Simulation summary

Q: What does r2SCAN with HSE06 band edges give for Bi-site Pb in NdBi₂O₄Br (No. 123)?
A: The no. of unpaired electrons for defect charge +1 is 0.00, the no. of unpaired electrons for defect charge 0 is 1 and the no. of unpaired electrons for defect charge -1 is 0.00.

Q: What does r2SCAN with HSE06 band edges give for antisite Zn on the Se sublattice in zinc beryllium selenide (ZnBeSe₂) (No. 122)?
A: The no. of unpaired electrons for defect charge +2 is 0.00, the no. of unpaired electrons for defect charge +1 is 1, the no. of unpaired electrons for defect charge 0 is 0.00, the no. of unpaired electrons for defect charge -1 is 1 and the no. of unpaired electrons for defect charge -2 is 0.00.

Q: What does r2SCAN with HSE06 band edges give for a vacant O site in La₃NbO₄Se₂F₂ (No. 62) (Wyck. 4c, x/a = 0.28, y/b = 0.25, z/c = 0.4) (remark: further charges may be stable; By its imaginary polar vibration the perfect crystal would distort at 0 K, and these numbers are for the undistorted form)?
A: The no. of unpaired electrons for defect charge +2 is 0.00, the no. of unpaired electrons for defect charge +1 is 1 and the no. of unpaired electrons for defect charge 0 is 0.00.

Task: estimate the r2SCAN with HSE06 band edges result for an O self-interstitial in lithium tungsten oxide (Li₄WO₅) (No. 2) (remark: further charges may be stable).
Answer: no. of unpaired electrons for defect charge +3 1, no. of unpaired electrons for defect charge +1 1, no. of unpaired electrons for defect charge 0 0.00 and no. of unpaired electrons for defect charge -2 0.00

Task: estimate the r2SCAN with HSE06 band edges result for Nb on Sn's site in SnNb2O6 (C2/c) (remark: further charges may be stable).
Answer: no. of unpaired electrons for defect charge +3 0.00, no. of unpaired electrons for defect charge +2 1 and no. of unpaired electrons for defect charge +1 2

Task: estimate the r2SCAN with HSE06 band edges result for Al on Mg's site in BaMg(CO3)2 (R-3) (remark: further charges may be stable).
Answer: no. of unpaired electrons for defect charge +1 0.00 and no. of unpaired electrons for defect charge 0 1

Task: estimate the r2SCAN with HSE06 band edges result for Zn-site Li in BaSrZn₂O₂Se₂ (No. 156) (1c position, (x, y, z) = (2/3, 1/3, 0.77)) (remark: further charges may be stable).
Answer: no. of unpaired electrons for defect charge 0 1 and no. of unpaired electrons for defect charge -1 0.00

Q: What does r2SCAN with HSE06 band edges give for Y on Ba's site in Ba3(PO4)2 (R-3m) (site 3a at 0 0 0)?
A: The no. of unpaired electrons for defect charge +1 is 0.00, the no. of unpaired electrons for defect charge 0 is 1, the no. of unpaired electrons for defect charge -1 is 0.00 and the no. of unpaired electrons for defect charge -3 is 0.00.

Task: estimate the r2SCAN with HSE06 band edges result for a vacant Ga site in indium gallium oxide (InGaO₃) (No. 148).
Answer: no. of unpaired electrons for defect charge -2 1 and no. of unpaired electrons for defect charge -3 0.00

Task: estimate the r2SCAN with HSE06 band edges result for a vacant Ge site in chalcopyrite magnesium germanium diarsenide (remark: further charges may be stable).
Answer: no. of unpaired electrons for defect charge +2 0.00, no. of unpaired electrons for defect charge +1 1, no. of unpaired electrons for defect charge 0 0.00 and no. of unpaired electrons for defect charge -2 0.00

Task: estimate the r2SCAN with HSE06 band edges result for Al-site Cr in Al₃O₃N (No. 166) (9d: 0.5, 0, 0.5) (remark: further charges may be stable).
Answer: no. of unpaired electrons for defect charge +2 1, no. of unpaired electrons for defect charge +1 2, no. of unpaired electrons for defect charge 0 3 and no. of unpaired electrons for defect charge -1 4

Task: estimate the r2SCAN+rVV10 with HSE06 band edges result for Se-site Br in Ba₂TeSe₂ (No. 139).
Answer: no. of unpaired electrons for defect charge +1 0.00, no. of unpaired electrons for defect charge 0 1 and no. of unpaired electrons for defect charge -1 0.00

Task: estimate the r2SCAN with HSE06 band edges result for O-site F in strontium tin oxide (Sr₆SnO₈) (No. 225) (24e Wyckoff site, (x, y, z) = (0.21, 0, 0)).
Answer: no. of unpaired electrons for defect charge +1 0.00, no. of unpaired electrons for defect charge 0 1 and no. of unpaired electrons for defect charge -1 0.00

Task: estimate the r2SCAN with HSE06 band edges result for S on F's site in Na3Ag3W2O6F6 (R-3) (remark: further charges may be stable).
Answer: no. of unpaired electrons for defect charge 0 1 and no. of unpaired electrons for defect charge -1 0.00

Q: What does r2SCAN+rVV10 with HSE06 band edges give for a vacant Sb site in chalcopyrite MgGeSb₂?
A: The no. of unpaired electrons for defect charge -1 is 0.00 and the no. of unpaired electrons for defect charge -2 is 1.

Q: What does r2SCAN with HSE06 band edges give for a vacant As site in SrAs₂O₆ (No. 162)?
A: The no. of unpaired electrons for defect charge -4 is 1 and the no. of unpaired electrons for defect charge -5 is 0.00.

Q: What does r2SCAN with HSE06 band edges give for Ba vacancy in BaZrO3 (R-3c)?
A: The no. of unpaired electrons for defect charge -1 is 1 and the no. of unpaired electrons for defect charge -2 is 0.00.

Task: estimate the r2SCAN with HSE06 band edges result for a Ge self-interstitial in Ca₂Ge (dicalcium germanide) (No. 225) (remark: further charges may be stable).
Answer: no. of unpaired electrons for defect charge +2 0.00 and no. of unpaired electrons for defect charge +1 1

Task: estimate the r2SCAN with HSE06 band edges result for antisite Be on the Si sublattice in Ag₂BeSiSe₄ (No. 82) (remark: further charges may be stable).
Answer: no. of unpaired electrons for defect charge 0 0.00, no. of unpaired electrons for defect charge -1 1 and no. of unpaired electrons for defect charge -2 0.00

Q: What does r2SCAN with HSE06 band edges give for Si-site Rh in 3C-carborundum (remark: further charges may be stable)?
A: The no. of unpaired electrons for defect charge +1 is 0.00 and the no. of unpaired electrons for defect charge 0 is 1.

Q: What does r2SCAN+rVV10 with HSE06 band edges give for an As self-interstitial in barium strontium arsenide (BaSr₂As₂) (No. 164)?
A: The no. of unpaired electrons for defect charge +2 is 1, the no. of unpaired electrons for defect charge +1 is 0.00, the no. of unpaired electrons for defect charge 0 is 1, the no. of unpaired electrons for defect charge -1 is 0.00, the no. of unpaired electrons for defect charge -2 is 1 and the no. of unpaired electrons for defect charge -3 is 0.00.

Task: estimate the r2SCAN with HSE06 band edges result for Cu-site Co in 3R-LaCuO₂.
Answer: no. of unpaired electrons for defect charge +1 3, no. of unpaired electrons for defect charge 0 2 and no. of unpaired electrons for defect charge -2 2

Task: estimate the r2SCAN+rVV10 with HSE06 band edges result for Ba-site La in BaSb₂F₁₂ (barium hexafluoroantimonate) (No. 2).
Answer: no. of unpaired electrons for defect charge +1 0.00, no. of unpaired electrons for defect charge 0 1 and no. of unpaired electrons for defect charge -1 0.00

Q: What does r2SCAN with HSE06 band edges give for interstitial Al in InAl2P3 (Cc) (remark: further charges may be stable)?
A: The no. of unpaired electrons for defect charge +3 is 0.00, the no. of unpaired electrons for defect charge +2 is 1 and the no. of unpaired electrons for defect charge +1 is 0.00.

Q: What does r2SCAN with HSE06 band edges give for O-site F in barium thulium niobium oxide (Ba₂TmNbO₆) (No. 225) (remark: further charges may be stable)?
A: The no. of unpaired electrons for defect charge +1 is 0.00 and the no. of unpaired electrons for defect charge 0 is 1.

Task: estimate the r2SCAN with HSE06 band edges result for O-site S in tin tungsten oxide (Sn₅W₈O₂₂) (No. 176) (Wyckoff position 2a (0, 0, 0.25)).
Answer: no. of unpaired electrons for defect charge +2 0.00, no. of unpaired electrons for defect charge +1 1 and no. of unpaired electrons for defect charge 0 0.00

Task: estimate the r2SCAN+rVV10 with HSE06 band edges result for O on F's site in VOF3 (P21/c) (site 4e at 0.15 0.64 0.05).
Answer: no. of unpaired electrons for defect charge +2 1, no. of unpaired electrons for defect charge +1 0.00, no. of unpaired electrons for defect charge 0 1 and no. of unpaired electrons for defect charge -1 0.00

Task: estimate the r2SCAN with HSE06 band edges result for Bi-site Pb in BGO (bismuth orthogermanate).
Answer: no. of unpaired electrons for defect charge +1 0.00, no. of unpaired electrons for defect charge 0 1 and no. of unpaired electrons for defect charge -1 0.00

Task: estimate the r2SCAN+rVV10 with HSE06 band edges result for Te vacancy in AgMg2AlTe4 (I-42m).
Answer: no. of unpaired electrons for defect charge +2 0.00, no. of unpaired electrons for defect charge 0 0.00, no. of unpaired electrons for defect charge -1 1 and no. of unpaired electrons for defect charge -2 0.00

Task: estimate the r2SCAN with HSE06 band edges result for a vacant O site in rock-salt burnt lime (remark: further charges may be stable).
Answer: no. of unpaired electrons for defect charge +2 0.00, no. of unpaired electrons for defect charge +1 1 and no. of unpaired electrons for defect charge 0 0.00

Q: What does r2SCAN+rVV10 with HSE06 band edges give for S-site N in potassium dysprosium sulfide (KDyS₂) (No. 166)?
A: The no. of unpaired electrons for defect charge +2 is 1, the no. of unpaired electrons for defect charge +1 is 0.00, the no. of unpaired electrons for defect charge 0 is 1 and the no. of unpaired electrons for defect charge -1 is 0.00.

Q: What does r2SCAN+rVV10 with HSE06 band edges give for antisite As on the In sublattice in In₂AsP (No. 122)?
A: The no. of unpaired electrons for defect charge +2 is 0.00, the no. of unpaired electrons for defect charge +1 is 1 and the no. of unpaired electrons for defect charge 0 is 0.00.